First-principles data

A sheet of SnZnSSe [R3m] (2 layers) was studied in DFT (LDA), where its cleavage energy equals 0.38 J m-2.